Computed values

[r2SCAN on HSE06 geometries] alpha-quartz SiO2, Pb_Si, +1 charge state, S = 1/2, symmetry close to C1 (remark: HSE06, which gave the structure, may spread the hole too far): total spin-up minus spin-down population of the O atoms = 1.03 electrons, total spin-up minus spin-down population of the Pb atoms = -0.01 electrons, total spin-up minus spin-down population of the Si atoms = -0.03 electrons